Crystal	Symmetry	System	Functional	Remark	Result
PdNiSi$_{2}$	P2$_{1}$/m	+0.75% equibiaxial strain in (001)	PBEsol	-	longest distance from Pd to its first shell of neighbours 2.826 Å; strain normal to the (001) plane -0.792 %
PdNi$_{2}$	Immm	uniaxial [001] strain of +0.75%	PBE	-	longest distance from Pd to its first shell of neighbours 2.652 Å
PtPd$_{2}$NiSi$_{4}$	Pm	+1% equibiaxial strain in (001)	LDA	-	longest distance from Pd to its first shell of neighbours 2.849 Å; strain normal to the (001) plane -1.056 %
PbPdS2	Imma	at 4 GPa	r2SCAN	-	longest distance from Pd to its first shell of neighbours 2.322 Å; change in volume -7.884 %
Pt$_{3}$PdGe$_{2}$Si$_{2}$	Pm	uniaxial [100] strain of -0.8%	r2SCAN	-	longest distance from Pd to its first shell of neighbours 2.960 Å; mean transverse strain 0.261 %
CoPdNi$_{2}$Si$_{8}$	Cm	-1.6% equibiaxial strain in (001)	r2SCAN	-	longest distance from Pd to its first shell of neighbours 2.466 Å; strain normal to the (001) plane 1.902 %
PtPdSi$_{2}$	Pmn2$_{1}$	-	r2SCAN	-	longest distance from Pd to its first shell of neighbours 2.926 Å
PdNiGe$_{2}$	Pmn2$_{1}$	+2.4% equibiaxial strain in (001)	PBE	-	longest distance from Pd to its first shell of neighbours 3.024 Å; strain normal to the (001) plane -2.765 %
PtPdGe$_{2}$	Pmn2$_{1}$	at p = 2.5 GPa	PBE	-	longest distance from Pd to its first shell of neighbours 2.994 Å; change in volume -1.767 %
HfPdSe$_{4}$	P2/m	-1.5% equibiaxial strain in (100)	rev-vdW-DF2	-	longest distance from Pd to its first shell of neighbours 2.610 Å; strain normal to the (100) plane 1.865 %
PtPd$_{2}$NiGe$_{4}$	Pm	-3% equibiaxial strain in (001)	PBE	-	longest distance from Pd to its first shell of neighbours 3.043 Å; strain normal to the (001) plane 3.695 %
PdAuSn$_{8}$	C222	+2% equibiaxial strain in (001)	PBEsol	-	longest distance from Pd to its first shell of neighbours 2.810 Å; strain normal to the (001) plane -1.723 %
Co3PdTe4	P2/m	-2.4% biaxial strain in the (100) plane	PBE	doubtful	longest distance from Pd to its first shell of neighbours 2.776 Å; strain normal to the (100) plane 2.510 %
Pd$_{5}$Ge$_{2}$Si$_{3}$	C2/m	at p = 6 GPa	PBEsol	-	longest distance from Pd to its first shell of neighbours 2.897 Å; change in volume -3.910 %
RuPdZn$_{2}$	Pmm2	-	LDA	-	longest distance from Pd to its first shell of neighbours 2.774 Å
CoPdSbAs	Pmm2	-2.4% equibiaxial strain in (001)	r2SCAN	-	longest distance from Pd to its first shell of neighbours 2.778 Å; strain normal to the (001) plane 2.888 %